r2SCAN+rVV10 predicts that a vacuum-separated HfO2 (111) slab containing 5 cation planes and constructed from the non-centrosymmetric orthorhombic structure (space group Pca2_1) (polar axis c, with 1 × (O replaced by N on the positive face and H⁺ added on the negative face) per 45 Å² cell) (remark: not checked against measurements) has a ΔE per added surface charge pair vs. the bare slab (NH3 consumed, H2O released, ΔE < 0 is favorable) of 0.399 eV.
r2SCAN on r2SCAN+rVV10 geometries gives a slab model of the tetragonal ZrO2 (112) surface (P42/nmc, free-standing, 8 cation layers) (indexed on a 3.6 × 3.6 × 5.2 Å cell, with 3 × (O replaced by NH) on each face per 37 Å² cell) (remark: not checked against measurements; the bare film is only metastable) a ΔE_rxn of the bare slab with NH3, evolving H2O, per O exchanged for NH (negative if exothermic) of 0.932 eV.
HSE06 on r2SCAN+rVV10 geometries predicts that a vacuum-separated Hf0.5Zr0.5O2 (101) slab containing 4 cation planes and constructed from the non-centrosymmetric orthorhombic structure (space group Pca2_1) (polar axis c, Hf and Zr in alternate planes, 1×2 cell, with 1 × (O²⁻ added on the positive face and O²⁻ taken off on the negative face) per 74 Å² cell) (remark: not checked against measurements; the bare film is only metastable; it may have no barrier to the lower form; only metastable) has an energy change relative to the bare film per pair of surface charges added (negative = favorable) of -0.422 eV and an ionisation energy minus that of the adsorbate-free film (taken from the bulk valence band edge, mean of both sides) of 0.54 eV.